At the HSE06 level, a (010)-oriented O4 Sc1 Y1 surface (No. 8) (film thickness 8.9 Å) shows a calculated band gap of 3.91 eV.
According to r2SCAN+D3(BJ)-ATM, As substituting for Po in SrPo (Fm-3m) (1 in 16) (remark: doubtful) has a net spin moment of the cell of 0.250 μB and a largest spin moment on one atom of 0.144 μB.
According to PBEsol, the (10-10) surface of Hf3PtAl3Ge2 (P-62m) (11.7 Å film) has a work function of 3.77 eV.
According to PBEsol, the (110) surface of Zr4Zn3Al (P4/mmm) (4.3 Å film) has a density of states within about 0.2 eV of the Fermi level of 1.730 states/eV per atom.
According to r2SCAN+rVV10, a (010)-oriented wurtzite-stannite copper cadmium germanium selenide surface (film thickness 13.7 Å) has an electron affinity of 4.91 eV.
According to r2SCAN, MgV2Ga4 (I4/mmm) has a lattice constant a of 6.457 Å and a lattice constant c of 5.170 Å.
According to HSE12s, a (10-11)-oriented Ag2 Mg6 Pt1 surface (No. 164) (film thickness 14.7 Å) (remark: doubtful: it includes the strain energy of another functional's geometry) has a surface energy of 0.79 J/m².
At the BEEF-vdW level, a N_S (q = 0) center in N2 S1 Sc4 Sn1 (No. 187) (simulation box of 32 atoms) shows a density of states within about 0.4 eV of the Fermi level of 0.356 states/eV per atom.